Formula  Space group  Case  Functional  Remark  Ideal shear strength τ$_{max}$ (first peak of true stress vs. strain) [GPa]  Theoretical strength as a fraction of the shear modulus (τ$_{th}$/μ)
hexagonal boron nitride (BN)  P6$_{3}$mc  wurtzite structure, in shear on (0001) along [1-100], other stresses relaxed  r²SCAN  this method missed its lab check; in r2SCAN an instability sets in before the peak  74.2  0.212